Calculated properties

Ga3Al2N3As2 (space group C2, No. 5) by HSE06 → heat of formation -0.59 eV/atom
CuCoTi2 (space group Fm-3m, No. 225), (110) slab, thickness t = 8.4 Å by r2SCAN → mean NN distance 2.402 Å, film thickness measured between the outermost atomic centers 6.663 Å, shortest nearest-neighbor distance 2.349 Å
Mo2Ru2CN (space group Pm), neutral Ru vacancy (next to 1 C and 2 N), 36-atom cell by r2SCAN+SOC → average DOS within approximately ±0.4 eV of the Fermi level 0.590 states/eV per atom
AlB2-type CrB2 (space group P6/mmm, No. 191), Ti substitutional on Cr (Ti_Cr), 1-in-8 replacement by r2SCAN → substitution energy -2.34 eV
In2Ga2Se3Te, neutral Se vacancy (site 2 of 3) in a sheet, 32-atom cell by vdW-DF2 (remark: doubtful) → ionization potential (IP) 5.79 eV
Zn5CdMg2O8 (space group P3m1, No. 156) by HSE06 → theoretical largest spacing between adjacent energy levels near the Fermi level 1.710 eV, theoretical highest occupied to lowest unoccupied eigenvalue gap 1.710 eV
CoPt4 (space group R-3m) by r2SCAN → average DOS within approximately ±0.2 eV of the Fermi level 1.081 states/eV per atom, near-E_F spin polarization -19.53 %, G_Hill 76.23 GPa, Young's modulus (Voigt–Reuss–Hill average) 207.8 GPa, second-order elastic constant C11 431.1 GPa, second-order elastic constant C12 186.6 GPa
monoclinic NbYO4, Se substitutional on Nb (Se_Nb), 1-in-4 replacement by r2SCAN → substitution energy 9.02 eV
Zr5CN4 (space group Immm, No. 71), (010) slab, thickness t = 6.9 Å by PET-OMAD-S (machine-learned potential) → surface energy per unit area 1.52 J/m²
Cu4Pt5Mo (space group P4/mmm, No. 123) by HSE06 → average DOS within approximately ±0.4 eV of the Fermi level 0.484 states/eV per atom
Al3CuIr2Ru2 (space group R-3m, No. 166), (11-20) slab, thickness t = 8.4 Å by r2SCAN → WF 4.91 eV
L10 IrTa, neutral Ta-site vacancy (V_Ta), calculated in a cell of 32 atoms by vdW-DF-cx → average DOS within approximately ±0.4 eV of the Fermi level 0.730 states/eV per atom
KGa3 (space group F222), Si substituting for Ga (5-fold site), 1 in 18 by LDA (remark: doubtful: it includes the strain energy of another functional's geometry) → substitution energy 0.63 eV
NiPt2Ti3 (space group P21/m, No. 11) by r2SCAN (remark: doubtful: it relaxed to a cell whose proportions differ from the given one's by over 8%) → average DOS within approximately ±0.4 eV of the Fermi level 0.770 states/eV per atom
In12AgMg3 (space group P4/mmm, No. 123), Ga substitutional on In (Ga_In) (site 2 of 5), x_Ga = 4.17% by r2SCAN → a-axis length 4.578 Å, lattice constant c 18.15 Å, average distance from the dopant site to its 12 nearest neighbors 3.141 Å, relative variation of the volume per atom -0.858 %
HgIn4Te3 (space group P2/c, No. 13) by PET-OMAD-S (machine-learned potential) → bulk modulus B 41 GPa
Fe2PdNi5 (space group Pbam) by r2SCAN → a-axis length 5.077 Å, lattice parameter b 10.13 Å, lattice constant c 3.569 Å, theoretical density 9.257 g/cm³, mean NN distance 2.465 Å, average nearest-neighbor distance around Pd (CN = 12) 2.567 Å
CdHg2Se3 (space group Cmc21) by r2SCAN → θ_D from elastic constants 150.8 K
chalcopyrite MgSiP2, Re substitutional on Mg (Re_Mg), x_Re = 10% by PBEsol → net μ_spin per cell 1 μ_B, largest single-site spin moment (m_max) 0.298 μ_B
VInO4-III, Na substitutional on In (Na_In), 1-in-6 replacement by HSE06 → theoretical largest spacing between adjacent energy levels near the Fermi level 2.426 eV, theoretical highest occupied to lowest unoccupied eigenvalue gap 2.073 eV, net μ_spin per cell 2 μ_B, largest single-site spin moment (m_max) 0.520 μ_B
Bi2Co2TaSc (space group Pmn21, No. 31), (100) slab, thickness t = 6.4 Å by HISS+SOC (remark: doubtful: it includes the strain energy of another functional's geometry) → surface energy per unit area 1.65 J/m²
Cd4SSe3 (space group C2/m, No. 12), (010) slab, thickness t = 3.9 Å by PBEsol → theoretical minimum direct band gap 0.948 eV
Sn2V4Nb3 (space group P-3m1, No. 164), (11-20) slab, thickness t = 6.7 Å by r2SCAN+SOC → WF 4.35 eV
InGaSTe (space group R3m), sheet, 1 layer by HSE06+D3 → electron effective mass 0.20 m_0